wurtzite GaN [P63mc], Ga vacancy (V_Ga), charge -2, spin 1/2, about Cs symmetry, nucleus: Ga with 4 N at 1.92 to 1.95 Å, 1.93 Å from the atom with the most spin / DD-PBE0 on HSE06 geometries (remark: the isotropic part lacks core polarization) / Fermi contact term for ⁶⁹Ga: -92.4 MHz / dipolar hyperfine coupling T(⁶⁹Ga) (A∥ = A_iso + 2T): 3.16 MHz
monoclinic Ga2O3, N–N complex (N_O–N_O), charge +1, spin 1/2, on the O site with 3 Ga at a mean 1.87 Å and the O site with 3 Ga at a mean 1.87 Å, about C2h symmetry, nucleus: Ga with 6 O at 1.93 to 2.08 Å, 3.74 Å from the atom with the most spin, mean of 4 alike / r²SCAN on HSE06 geometries (remark: this charge is never the stable one; the isotropic part lacks core polarization; in a test radical the isotropic part was over 25% off the all-electron value) / Fermi contact term for ⁶⁹Ga: -5.18 MHz / dipolar hyperfine coupling T(⁶⁹Ga) (A∥ = A_iso + 2T): 0.41 MHz